Simulation summary

1. diamond cubic Si, point defect Mo(Si), charge state 0, 2 unpaired spins: HSE06 (partly with r2SCAN force constants) + T-matrix (remark: not checked against measurements; leaves out scattering by the defect's spin or reorientation; from a small supercell, whose images affect the defect strongly) lowest resonance frequency in phonon scattering from the phase shifts, including broad resonances 2.4 THz
2. alpha-BeO, point defect Sb(Be), net charge +1 e: PBEsol (partly with r2SCAN force constants) + T-matrix (remark: not checked against measurements; the defect's scattering is probably a little low; a charged defect's resonance can depend on the cell's size) lowest resonance frequency in phonon scattering from the phase shifts, including broad resonances 1.9 THz